Computed values

Formula	Symmetry	Case	Method	Distance between the Ti-Ti neighbours that the load stretches most (at 10% compressive strain) [Å]
tetragonal TiAl	#123	L1_0 phase compressed along [001] with lateral and shear stresses relaxed	DFT-r2SCAN	2.924